1. Sc2LiAlGa [Pmc21]: DFT (PBEsol) volume 19.2 Å³ per atom
2. Sn2SSe3 [P-1], sheet, 2 layers: HSE06+D3 ionization potential 6.65 eV
3. FeRh4AuGa2 [P4/mmm]: r2SCAN-L density of states within about 0.4 eV of the Fermi level 0.707 states/eV per atom, spin polarisation near the Fermi level -2.05 %, largest spin moment on one atom 3.123 μB
4. Co2AlGe [P4/mmm]: r2SCAN+rVV10 density of states within about 0.4 eV of the Fermi level 0.476 states/eV per atom
5. Ga4Al4N7P [Cm], neutral P interstitial, 32-atom cell: TM (remark: doubtful) net spin moment of the cell 0.500 μB, largest spin moment on one atom 0.137 μB
6. ordered Mg2.5Zn0.5N2 [Pmmn], C atom occupying a N lattice site (6-fold site), 1 in 16: r2SCAN meta-GGA net spin moment of the cell 1 μB, largest spin moment on one atom 0.478 μB
7. Gd3FeAlS7 [P63], neutral interstitial Fe, 24-atom cell: r2SCAN meta-GGA net spin moment of the cell 52 μB, largest spin moment on one atom 7.012 μB
8. Cu6Zn5Ge [P2/m], neutral N in an interstitial position, 24-atom cell, from the pure elements: r2SCAN+SOC (remark: doubtful: it includes the strain energy of another functional's geometry) formation energy 2.09 eV
9. Tl2SeBr6 [I4/m], neutral Tl vacancy, 36-atom cell, from the pure elements: r2SCAN meta-GGA formation energy 3.05 eV
10. Pd2Au [C2/c], (001) surface, 9.2 Å film: OFR2 density of states within about 0.2 eV of the Fermi level 1.757 states/eV per atom
11. MnAlSi [P4/nmm], (001) slab, 17.1 Å film: HSE06 hybrid DFT density of states within about 0.2 eV of the Fermi level 0.293 states/eV per atom, spin polarisation near the Fermi level 3.53 %, largest spin moment on one atom 3.336 μB
12. 15R-ZnS [R3m], (11-20) slab, 3.8 Å film: DFT-LDA electron affinity 3.21 eV [expt.: ZnS (zincblende, F-43m): electron affinity 3.9 eV]
13. Pb6Sn2Te5S3 [Cm]: r2SCAN meta-GGA (remark: doubtful: the cell and its end members may not have kept one structure) energy of mixing from Pb3SnS4 and Pb3SnTe4 in the R-3m structure 37.58 meV/atom
14. Cu3PS4 [Pmn21], Te substituting for S (site 1 of 3), 1 in 16: r2SCAN+D3(BJ)-ATM calculated widest gap near the Fermi level 1.095 eV, calculated gap between filled and empty levels 1.095 eV
15. Y2RhAl8 [P4/mmm]: DFT-LDA formation energy -0.59 eV per atom
16. Ti3TaW4 [Cmm2], (100) surface, 7.9 Å film: r2SCAN meta-GGA mean distance to the nearest neighbour 2.617 Å, distance between the film's outermost nuclei 6.377 Å, shortest distance between two atoms 2.467 Å